Simulation summary

(101) surface of α-cristobalite SiO<sub>2</sub> with a single-silanol density of 4.9 nm⁻², C atom (in C6H15HfO3; bonded to 3 H and C; one of 3 alike) of the adsorbed product of the step O-H* + Hf(OEt)4 → O-Hf(OEt)3* + EtOH, coverage 0.61 per nm²; r2SCAN on r2SCAN+rVV10 geometries (remark: the product may have lower forms); Bader effective charge of carbon in the ground state -0.01 e; Bader charge on core-ionised C, counting the hole's positive charge -1.11 e; gain in QTAIM electron population of the adsorbate due to the core hole (exaggerates the charge transfer) 0.05